{"compound": "HfZr3Mn8", "space_group": "P3m1", "method": "AM05", "DOS within ~0.4 eV of E_F [states/eV per atom]": 1.305, "degree of spin polarisation around E_F [%]": 11.64, "largest atomic spin magnetic moment [Bohr magnetons]": 0.797}
{"compound": "Zr3Cu4Pb2", "space_group": "No. 189", "method": "DFT-PBEsol", "DOS within ~0.4 eV of E_F [states/eV per atom]": 0.430}
{"compound": "RuNiAl6", "space_group": "P-6m2", "method": "DFT-PBE", "DOS within ~0.4 eV of E_F [states/eV per atom]": 0.299}
{"compound": "Ti2TaNbRu4", "space_group": "P4/mmm", "method": "DFT (r2SCAN)", "DOS within ~0.4 eV of E_F [states/eV per atom]": 0.763}
{"compound": "NbPb2", "space_group": "No. 180", "method": "DFT-PBE", "DOS within ~0.4 eV of E_F [states/eV per atom]": 0.615}
{"compound": "Ta3AlC2 MAX phase", "system": "B_C center, 1/16 substitution", "method": "DFT (r2SCAN)", "DOS within ~0.4 eV of E_F [states/eV per atom]": 0.210}
{"compound": "NbSSe", "space_group": "No. 187", "system": "V_Nb (q = 0) center (next to 6 Se), 24 atoms per supercell", "method": "DFT (LDA)", "remark": "doubtful", "DOS within ~0.4 eV of E_F [states/eV per atom]": 0.588}
{"compound": "Hf2CrN3", "space_group": "No. 69", "method": "DFT-PBE", "DOS within ~0.4 eV of E_F [states/eV per atom]": 0.313, "degree of spin polarisation around E_F [%]": 1.89, "largest atomic spin magnetic moment [Bohr magnetons]": 2.617}